Computed values

Zn2GaO2N (space group P63mc, No. 186), partner: Ag(111), face: (1 0 0) by r2SCAN => W_adh with Ag(111) (DFT, r²SCAN) 0.98 J m⁻², wetting ratio Wad/2γ with Ag(111) (r²SCAN) 0.54, specific interfacial energy in contact with silver (111) using the r2SCAN functional 1.36 J m⁻²
copper indium tungsten oxide CuInW2O8 (space group C2/c, No. 15), partner: Ag(111), face: (1 0 0) by r2SCAN => W_adh with Ag(111) (DFT, r²SCAN) 1.01 J m⁻², wetting ratio Wad/2γ with Ag(111) (r²SCAN) 0.56, specific interfacial energy in contact with silver (111) using the r2SCAN functional 0.94 J m⁻²
MgCd2ZnTe4 (space group I-4) by r2SCAN => W_adh with Ag(111) (DFT, r²SCAN) 0.52 J m⁻², wetting ratio Wad/2γ with Ag(111) (r²SCAN) 0.29
barium zinc oxide (space group P3121, No. 152) by r2SCAN => W_adh with Ag(111) (DFT, r²SCAN) 0.55 J m⁻², specific interfacial energy in contact with silver (111) using the r2SCAN functional 1.19 J m⁻², wetting ratio Wad/2γ with Ag(111) (r²SCAN) 0.30